Compound & Symmetry & Case & Functional & Remark & Result \\
\hline
distorted, bare (100) slab of cubic TaN & - & S atom (bonded to 2 C, and to Ta of the surface) of intact adsorbed thiophene, 0.65 nm⁻² coverage & r2SCAN on r2SCAN+rVV10 geometries & the thin slab distorts; the surface is metastable, as it has a lower form & ground-state Bader charge of S -0.15 e; final-state Bader charge of S, including the core-hole charge -0.17 e; Bader electrons gained by the adsorbate upon core-hole creation (overestimates the charge transfer) 0.71 \\
the gas-phase protolysis Ti(NH2)2Br2 + NH3 → Ti(NH2)3Br + HBr & - & - & ωB97M-V//ωB97X-D3(BJ) & - & Eckart κ(T) for the highest transition state at T = 100 °C 1; Eckart κ(T) for the highest transition state at T = 200 °C 1; Eckart κ(T) for the highest transition state at T = 300 °C 1; Eckart κ(T) for the highest transition state at T = 400 °C 1 \\
2H-WSe₂ & - & niobium-oxygen pair (NbW–OSe), 2H polytype, at the measured lattice, charge -1, atom: O with 2 W at 2.06 Å and 1 Nb at 2.11 Å, part of the defect & r2SCAN ΔSCF & such values missed their lab check & O 1s core-level binding energy shift relative to substitutional O on the Se site in charge state 0 -0.66 eV; initial-state term of ΔEB(O 1s) (reference: O on the Se site, defect charge 0) -0.68 eV; O 1s XPS shift due to final-state effects (referenced to oxygen substituting for selenium in the 0 charge state) 0.02 eV \\
cubic InP & F4̄3m & magnesium-phosphorus pair (MgIn–PIn), charge 0, spin 1/2, about C1 symmetry, nucleus: P with 3 P at 2.23 to 2.27 Å, part of the defect, 2.64 Å from the atom with the most spin & PBEsol on HSE06 geometries & the isotropic part lacks core polarization; in a test radical the isotropic part was over 25% off the all-electron value & ³¹P Fermi contact hyperfine constant 1990 MHz; anisotropic part of the ³¹P hyperfine tensor, (A∥ − a_iso)/2 27.9 MHz \\